r2SCAN with HSE06 band edges gives $\mathrm{N_{O}}$ in monoclinic calcium monoaluminate (space group P2$_{1}$/m) (2e site at (0.14, 0.25, 0.07), most favorable growth conditions for the defect) (remark: further charges may be stable) a formation energy with Fermi level in mid gap of 1.55 eV. r2SCAN meta-GGA predicts that the (100) orthorhombic perovskite gadolinium orthogallate surface (top layer 2 O, then Gd) has an outer atoms move out from slab middle (O) of -0.21 Å.